Calculated properties

Task: estimate the HSE06 result for Mg substituting for Co in CoNiSi (Pnma) (1 in 8) (remark: doubtful: it includes the strain energy of another functional's geometry).
Answer: substitution energy -0.45 eV

Q: What does PET-MAD-S 1.6 (machine-learned potential) give for Cd at the In position (Cd_{In}) in Pt₈In₂P (Cmmm, No. 65) (substituted fraction x = 1/6)?
A: The substitution energy is 0.67 eV.